With DFT-r2SCAN, we obtain for Sn2In3PtSc3 (P-62m) an EFG tensor eigenvalue Vzz for Pt of -0.18 ×10²¹ V/m² and a ηQ(Pt) of 0.00.

Calculations on o-phosphorus pentoxide (at 300 K) with DFT-r2SCAN yield a percentage contribution of four-phonon processes to the scattering of heat-carrying phonons of 6 and an off-diagonal contribution to lattice thermal conductivity in percent of 8.